When monoclinic C14H10BrN3 (Cc, monoclinic) is calculated with r2SCAN+rVV10, the electron effective mass is 6.70 mₑ.
We ran r2SCAN on orthorhombic intermetallic CaPdCd (Pnma, orthorhombic) and found that its electric field gradient Vzz at Ca is 1.43 ×10²¹ V/m², its electric field gradient asymmetry η at the calcium nucleus is 0.12, its Ca NQCC (absolute value) is 1.41 MHz, its max. NQR freq. (Ca) is 0.302 MHz, its electric field gradient Vzz at Pd is -5.40 ×10²¹ V/m² and its electric field gradient asymmetry η at the palladium nucleus is 0.85.